First-principles data

m-HfO₂, Hf-site Zr adjacent to Hf-site Sc, charge +1, spin 1, about C1 symmetry, nucleus: Hf with 7 O at 2.04 to 2.24 Å, 2.16 Å from the atom with the most spin; PBEsol on HSE06 geometries (remark: the isotropic part lacks core polarization); ¹⁷⁷Hf Fermi contact hyperfine interaction -7.07 MHz; axial part (A∥ − A_iso)/2 of the ¹⁷⁷Hf hyperfine tensor -0.20 MHz